DFT results

Q: What does DFT-PBEsol give for In2AlN2Sb (P3m1) (remark: without LO-TO splitting)?
A: The maximum zone-center phonon frequency (no LO-TO splitting) is 571 cm⁻¹.

Q: What does HSEsol give for Cu1 Si1 (Immm, No. 71) (remark: without LO-TO splitting)?
A: The maximum zone-center phonon frequency (no LO-TO splitting) is 437 cm⁻¹.

Q: What does DFT-HSE06 give for Ge1 La1 P1 Ru2 (I4mm, No. 107) (biaxially strained by +2% in the (001) plane) (remark: without LO-TO splitting)?
A: The maximum zone-center phonon frequency (no LO-TO splitting) is 339 cm⁻¹.

Q: What does rVV10 give for Hf2S3Se (Pm) (remark: without LO-TO splitting)?
A: The maximum zone-center phonon frequency (no LO-TO splitting) is 311 cm⁻¹.

Q: What does DFT-PBEsol give for LaC₃O₆H₃ (R3m, No. 160) (remark: without LO-TO splitting)?
A: The maximum zone-center phonon frequency (no LO-TO splitting) is 2910 cm⁻¹.

Task: estimate the DFT-PBEsol result for ordered RhCd₀.₅Hg₁.₅ (Cmmm, No. 65) (under uniaxial strain of +1.5% in the [010] direction) (remark: without LO-TO splitting).
Answer: maximum zone-center phonon frequency (no LO-TO splitting) 167 cm⁻¹

Task: estimate the DFT-HSE06 result for Al1 Ga2 N1 Sb2 (Imm2, No. 44) (remark: without LO-TO splitting).
Answer: maximum zone-center phonon frequency (no LO-TO splitting) 558 cm⁻¹

Q: What does GAM give for Ag4NiAu (P4/mmm) (remark: without LO-TO splitting)?
A: The maximum zone-center phonon frequency (no LO-TO splitting) is 201 cm⁻¹.